First-principles data

crystal	symmetry	case	theory	remark	result
TaZr2TiN4	Pmm2	-	r2SCAN	-	theoretical density 8.770 g/cm3; mean nearest-neighbour distance 2.189 Å; cell length a 3.145 Å; unit cell dimension b 4.468 Å; cell parameter along the c axis 6.297 Å; average nearest-neighbor distance at the 6-coordinate Ta site 2.205 Å
BaPdO3	R-3	-	PBEsol	-	conduction-band effective mass 2.34 m0
LaAlSn	P-6m2	-	PBEsol	-	volume 25.7 Å³ per atom
CsCuSe	Cmcm	+2.4% uniaxial strain along [100], other dimensions held	r2SCAN	without LO-TO splitting	highest-frequency Γ mode without LO–TO splitting 330 cm⁻¹
In2Ga2AlAs5	I-4m2	+1.6% biaxial strain in the (001) plane	optB88-vdW	doubtful: the gap is so narrow that the bands may be crossed or inverted	theoretical Eg^dir 0.036 eV
CsIrSe2	P-3m1	-	r2SCAN	-	volume 25.8 Å³ per atom
Cs2NaInI4	P2/m	-	r2SCAN	-	theoretical bandgap 3.04 eV
Zr3AgZn2	P4mm	-	MACE-MPA-0 (machine-learned potential)	-	ΔEf -0.17 eV/atom